Computed values

Ge5C [P21]; r2SCAN meta-GGA; minimum first-shell distance around C: 2.023 Å; first-shell C bond distance (max.): 2.093 Å